Computed values

PBEsol gives MgCo2AsP (Fmm2) an aggregate shear-wave velocity VS of 2.780 km/s and a ΘD (elastic) of 390.5 K.